First-principles data

Within r²SCAN+rVV10 with HSE06 band edges, titanium nitride (001)/silica(0001) (quartz type) is found to have an n-type Schottky barrier height of 0.71 eV.

Within r²SCAN+rVV10, hexagonal chromium aluminum carbide (0001)/cubic V3Sb(110) is found to have an ideal work of separation (W_sep) of 5.21 J/m², a smallest cross-interface atomic separation of 2.07 Å and a contact potential difference Φ(Cr2AlC) − Φ(V3Sb) of 0.91 eV.

Sc on InAs(110) was studied in r²SCAN, where its interfacial energy per unit area (γ_int) equals -3.04 J/m².

Within r²SCAN+rVV10, P-3m1 CaCd2Sb2(0001) on P-3m1 HfS2(0001) is found to have an ideal work of separation (W_sep) of 0.37 J/m², a smallest cross-interface atomic separation of 2.87 Å and a dipole-induced potential shift at the interface of -0.69 eV.

Pm-3m FeCo(110) on Pm-3m BaZrO3(100) was studied in r²SCAN+rVV10 (remark: this method failed a lab check: work of separation), where its ideal work of separation (W_sep) equals 1.71 J/m².

a gadolinium disilicide/silicon(110) stack, with segregated Ge was studied in r²SCAN, where its interfacial energy per unit area (γ_int) equals 0.73 J/m².

Within r²SCAN+rVV10, hexagonal indium nitride (11-20)/cubic cadmium sulfide (110) is found to have an ideal work of separation (W_sep) of 0.85 J/m², a smallest cross-interface atomic separation of 2.21 Å and a dipole-induced potential shift at the interface of -0.53 eV.

Within a dielectric-dependent hybrid + spin-orbit coupling, the Ba0.5Sr0.5HfO3–bismuth indate heterointerface (substrate: BaZrO3(001)) (remark: this method failed a lab check: barrier for electrons) is found to have a band offset CBM(BiInO3) − CBM(Ba0.5Sr0.5HfO3) of -1.734 eV.